DFT results

r²SCAN+rVV10 run on clean Co(0001), full inhibitor layer of ethanol (bound by EtOH → C2H5O* + ½ H2), in-plane cell area 1.47 nm², areal density of 5.4 molecules/nm² finished: mean O–Co bond distance between adsorbate and surface = 2.00 Å, mean Bader charge of the largest adsorbed fragment of a molecule = -0.63 e, supercell dipole moment change from the uninhibited surface, positive when the positive end points to the vacuum = 1.80 e Å